Simulation summary

Formula & Space group & System & Method & Remark & Result \\
\hline
rutile germanium oxide & P4$_{2}$/mnm, #136 & interstitial Al (Al$_\text{i}$), in the q = +3 charge state & HSE06 (partly with r2SCAN force constants) + T-matrix & not checked against measurements; the defect's scattering is probably a little low; a charged defect's resonance can depend on the cell's size & lowest resonant phonon-scattering frequency (sharp or broad, from the scattering phase shifts) 3.7 THz \\
amorphous SiO2 with 4.1 OH per nm² & - & band of the antisymmetric Si-O stretch of O bonded to C and Si (mixed with the O-C stretch of CH3 bonded to O; one mode per cell) at the reacting site after the step O-H* + Si(nPr)(OMe)3 → O-Si(OMe)3* + C3H8, 1.5 nm² cell & rev-vdW-DF2 & such values missed their lab check in r2SCAN+rVV10; one small patch, and a learned potential made the glass; the product may have lower forms & harmonic wavenumber 840 cm-1 \\
reaction Ni(dmap)* + H* → Ni* + Hdmap* on Al-terminated Ni2Al3(10-11) & - & Hdmap: 1-dimethylamino-2-propanol, dmap: 1-dimethylamino-2-propoxide & rev-vdW-DF2 & this method puts whole depositions too far uphill & reaction energy (each species adsorbed separately) 1.91 eV \\
a-InGaZnO (In:Ga:Zn = 2:3:1) & - & Ga atom (neighbours O at 1.84, 1.84 and 1.86 Å; H at 1.67 Å; nearest metal Ga at 3.01 Å; 1.67 Å from the defect) at interstitial H (charge -1; as H on metal; nearest metals Ga at 1.7 Å, Zn at 1.7 Å, Ga at 2.5 Å, In at 3.5 Å and In at 3.6 Å) & r2SCAN ΔSCF & not checked against measurements; a learned potential made the glass; usually not the lowest form at this charge; includes a lasting rearrangement of the glass; without the cell's charged background, about 0.2 eV higher per unit of positive charge & core-level Ga 2p binding-energy shift (relative to its element's mean in the defect-free film) 0.06 eV \\
4H-SiC & P63mc & B on C's site next to P on Si's site, 4H polytype, charge 0, C3v symmetry & RPBE at r2SCAN's lattice & - & mean distance from P to 3 C neighbours (for the defect's P) 1.838 Å; bond length B-P (at the defect) 1.849 Å \\
LaF3(0001) & - & ligand transfer F* + SOCl2 → Cl* + SOFCl, which hands Cl to a top La atom (originally bonded to 9 F), 1.33 nm² cell & RPBE//r2SCAN+rVV10 & r2SCAN+rVV10 missed its lab check on barriers; a lower path may exist & activation barrier (from the adsorbed state) 1.59 eV; transition-state energy (relative to the separated reactants) 1.72 eV; reverse barrier (from the adsorbed products) 1.42 eV; overall barrier (largest rise from any state to a later one, desorption included) 1.72 eV \\
nitrogen incorporated in place of oxygen in an amorphous Ga-Zn-O network (Ga-to-Zn ratio of 1 to 1) & - & averaged over sites, Fermi level at E$_{C}$, chemical potentials from ½N$_{2}$ and ½O$_{2}$ & DD-PBE0 & a learned potential made the glass; not checked against measurements, and a related check on crystals missed & formation energy (charge +1) 6.82 eV; formation energy (charge -1) 2.90 eV \\
AlCl overlayer on Rh(100) & - & supercell area of 1.16 nm² & r2SCAN+rVV10//rev-vdW-DF2 & not checked against measurements; lies above a mixture of thinner and denser layers in rev-vdW-DF2 & mean adsorption energy per adsorbate (negative if bound) (3.4 per nm²) -4.46 eV; mean adsorption energy per adsorbate (negative if bound) (5.2 per nm²) -4.49 eV; mean adsorption energy per adsorbate (negative if bound) (12.0 per nm²) -3.82 eV \\